Calculated properties

r2SCAN and HSE06 gives Gd2HfO5 in C2/c a static dielectric constant ε0 of 20. r²SCAN gives La6Ni6P17 in I-43m (remark: without LO-TO splitting) a top zone-centre optical mode of 425 cm-1.